Calculations on S substituting for Cl in CaYO2Cl in C2/m (1 in 6) with r2SCAN+D3(BJ)-ATM yield a net magnetic moment of the simulation cell (spin only) of 1 μB and a highest spin moment of any atom of 0.643 μB.
With rVV10, we obtain for neutral V_Ta in scandium tantalate in P2/m, #10 (24-atom supercell) (remark: doubtful: the cell, or its vacuum, may be too small for this result) a net magnetic moment of the simulation cell (spin only) of 1 μB and a highest spin moment of any atom of 0.601 μB.
Calculations on neutral Gd_i in GdBaCl5 in C2/c, #15 (28-atom supercell) with DFT-PBEsol yield a net magnetic moment of the simulation cell (spin only) of 34 μB and a highest spin moment of any atom of 6.800 μB.
Calculations on W_Mo (site 2 of 2) in MoY3O6 in R-3, #148 (substituted fraction x = 1/4) with DFT-PBEsol (remark: doubtful: the cells may be in different spin or electronic states, so their differences needn't come from the stated change) yield a net magnetic moment of the simulation cell (spin only) of 6 μB.
Calculations on neutral Te_Ge in CoGeTe in Pbca, #61 (24-atom supercell) with r2SCAN+rVV10 (remark: doubtful: the moment doesn't fit the electron count, so bands are partly filled on this k-mesh) yield a net magnetic moment of the simulation cell (spin only) of 1.557 μB and a highest spin moment of any atom of 0.558 μB.
With DFT-PBEsol, we obtain for As substituting for O in HfGeO4 in I41/a (1 in 16) a net magnetic moment of the simulation cell (spin only) of 1 μB and a highest spin moment of any atom of 0.180 μB.
With DFT-r2SCAN, we obtain for neutral Al_P (site 2 of 6) in Al2GaP3 in P3m1, #156 (48-atom supercell) (remark: doubtful) a net magnetic moment of the simulation cell (spin only) of 0.222 μB and a highest spin moment of any atom of 0.032 μB.
With DFT-PBEsol, we obtain for a neutral Cs vacancy in Cs2IrPdO6 in P-3m1 (30-atom cell) (remark: not the ground state) a net magnetic moment of the simulation cell (spin only) of 8 μB and a highest spin moment of any atom of 1.037 μB.
With DFT-PBEsol, we obtain for Ni_B in Ca3BPO3 in P6_3/mmc, #194 (substituted fraction x = 1/6) a net magnetic moment of the simulation cell (spin only) of 1 μB and a highest spin moment of any atom of 0.830 μB.
With PBEsol+SOC, we obtain for Au substituting for Ni in Ni2SiO4 in Fd-3m (1 in 16) a net magnetic moment of the simulation cell (spin only) of 29.02 μB, a highest spin moment of any atom of 1.553 μB and a highest atom-resolved orbital moment m_L in absolute value of 0.326 μB.
Calculations on neutral S_Br in AlSBr in C2/m, #12 (36-atom supercell) with optPBE-vdW yield a net magnetic moment of the simulation cell (spin only) of 1 μB and a highest spin moment of any atom of 0.251 μB.
With HSEsol, we obtain for Si substituting for Sb in In4P2AsSb in P-4m2 (1 in 4) (remark: doubtful) a net magnetic moment of the simulation cell (spin only) of 0.999 μB and a highest spin moment of any atom of 0.153 μB.
Calculations on a neutral Sn-on-Nb antisite in LiNbFeSn in F-43m (32-atom cell) with mBEEF yield a net magnetic moment of the simulation cell (spin only) of 1 μB and a highest spin moment of any atom of 1.194 μB.
Calculations on Te substituting for P (site 2 of 2) in KNaMg2P2 in P4mm (1 in 8) with DFT-HSE06 (remark: doubtful: the k-mesh, or the interpolation on it, may be too coarse) yield a net magnetic moment of the simulation cell (spin only) of 0.500 μB and a highest spin moment of any atom of 0.011 μB.
With DFT-r2SCAN, we obtain for Ga substituting for Mn in a sheet of CaMnCl4 (1 in 6) a net magnetic moment of the simulation cell (spin only) of 26 μB and a highest spin moment of any atom of 4.588 μB.
Calculations on Ni_Li in SrLi2Na2P2 in R-3m, #166 (substituted fraction x = 1/14) with RS-DDH yield a net magnetic moment of the simulation cell (spin only) of 1 μB and a highest spin moment of any atom of 0.892 μB.